When interstitial O in a-InGaZnO4 at a reduced density of 5.24 g/cm³ (peroxide site, bond lengths at q = 0: O(1)–Ga 1.86 Å, O(1)–In 2.18 Å, O(2)–Zn 2.02 Å, O(2)–In 2.18 Å) is calculated with DD-PBE0 (remark: a learned potential made the glass; not checked against measurements, and a related check on crystals missed; one site in one model), the Ec − ε(0/2−) is 1.39 eV and the ε(0/2−) − Ev is 2.33 eV.
We ran HSE on oxygen vacancy (V_O) in amorphous indium gallium zinc oxide with In:Ga:Zn = 5:1:6 (7-site average, 2 In + 2 Zn around O) (remark: a learned potential made the glass; not checked against measurements; the RPA puts such levels lower in energy; leaves out sites that trap nothing; some of its traps are shallow in r2SCAN, and may ionise in a larger cell) and found that its Ec − ε(2+/0) is -0.21 eV, its energy of the conduction band minimum relative to the (+2/0) transition level, after any downhill hop at each charge is -0.29 eV and its (+2/0) level depth below EC, both charge states fixed at one site is 0.02 eV.
When the N_O defect in a-In-Ga-O (In/Ga = 3/1) (on O site, pre-defect bond distances 1.93 Å to Ga and 2.14/2.16/2.27 Å to In) is calculated with r²SCAN (remark: a learned potential made the glass; not checked against measurements, and a related check on crystals missed; a single hole may be bound too weakly; one site in one model), the Ec − ε(+/0) is 0.25 eV, the Ec − ε(0/−) is 0.70 eV, the ε(+/0) − Ev is 1.07 eV and the ε(0/−) − Ev is 0.62 eV.
When nitrogen substituting for oxygen in amorphous indium gallium zinc oxide (In:Ga:Zn = 3:2:1) (first coordination shell of the O site before defect formation: Ga 1.87 Å, Zn 2.04 Å, Zn 2.09 Å, In 2.10 Å) is calculated with HSE (remark: a learned potential made the glass; not checked against measurements, and a related check on crystals missed; a single hole may be bound too weakly; one site in one model; includes a lasting rearrangement of the glass), the Ec − ε(+/0) is 1.04 eV and the ε(+/0) − Ev is 1.50 eV.
When the F_O defect in a-Ga-Zn-O (Ga/Zn = 5/1) (on a host O site, original nearest neighbours Ga (1.90 Å), Ga (1.92 Å), Zn (2.01 Å) and Zn (2.12 Å)) is calculated with HISS (remark: a learned potential made the glass; not checked against measurements; one site in one model), the Ec − ε(+/−) is 0.22 eV.
When the N_O defect in a-In-Ga-O (In/Ga = 1/2) (on a threefold-coordinated O site with Ga neighbors at 1.86, 1.87 and 2.06 Å in the pristine host) is calculated with HSE (remark: a learned potential made the glass; not checked against measurements, and a related check on crystals missed; a single hole may be bound too weakly; one site in one model), the Ec − ε(+/0) is 1.19 eV, the Ec − ε(0/−) is 0.99 eV, the ε(+/0) − Ev is 1.68 eV and the ε(0/−) − Ev is 1.87 eV.
We ran r²SCAN on nitrogen substituting for oxygen in amorphous indium gallium zinc oxide (In:Ga:Zn = 2:3:1) (on a host O site, original nearest neighbours Ga (1.95 Å), Ga (2.12 Å), In (2.13 Å) and In (2.30 Å)) (remark: a learned potential made the glass; not checked against measurements, and a related check on crystals missed; the RPA puts such levels lower in energy; one site in one model) and found that its Ec − ε(+/−) is 0.75 eV.
When nitrogen substituting for oxygen in amorphous indium gallium zinc oxide (In:Ga:Zn = 4:2:3) (on O site, pre-defect bond distances 2.08 Å to Zn and 2.11/2.18/2.21 Å to In) is calculated with HISS (remark: a learned potential made the glass; not checked against measurements, and a related check on crystals missed; one site in one model), the Ec − ε(+/−) is 1.17 eV and the ε(+/−) − Ev is 1.85 eV.
When an interstitial O2 molecule in amorphous In-Zn oxide (In:Zn = 1:3) (at a site beside a void where it rests at charge 0 as a triplet O2 molecule, with O bonded to no metal, and O bonded to Zn at 2.47 Å) is calculated with HISS (remark: a learned potential made the glass; not checked against measurements, and a related check on crystals missed; one site in one model), the Ec − ε(0/−) is 0.99 eV.
When chlorine substituting for oxygen in amorphous indium gallium zinc oxide (In:Ga:Zn = 1:1:2) (on the oxygen site formerly bound to zinc at 1.98 and 2.13 Å and to indium at 2.11 and 2.21 Å) is calculated with r²SCAN (remark: a learned potential made the glass; not checked against measurements; one site in one model; in a larger cell the conduction band may take its electrons), the Ec − ε(+/−) is -1.45 eV.
When fluorine substituting for oxygen in amorphous indium gallium zinc oxide (In:Ga:Zn = 4:1:1) (on O site, pre-defect bond distances 2.07 Å to Ga and 2.18/2.19/2.20 Å to In) is calculated with HISS (remark: a learned potential made the glass; not checked against measurements; one site in one model), the Ec − ε(+/−) is -1.52 eV.